First-principles data

pristine NiAl(110), surface Ni atom (bonded to 6 Al and 3 Ni, and to O of the adsorbate; 0.2 Å below the adsorbate-free surface's top heavy atom; one of 2 alike) beside intact adsorbed O3, surface concentration Γ = 1.08 nm⁻²
functional: r²SCAN ΔSCF on r²SCAN+rVV10 geometries
remark: its lab check passed, but had no case like this; at best metastable, as a reacted form is lower
core-level Ni 2p3/2 binding energy (from the Fermi level, calibrated to one measured line): 852.48 eV
core-level Ni 2p3/2 binding-energy shift (relative to the substrate's own line): -0.39 eV
initial-state part of the Ni 2p3/2 shift (relative to the substrate's own line): -0.31 eV
final-state (screening) part of the Ni 2p3/2 shift (relative to the substrate's own line): -0.08 eV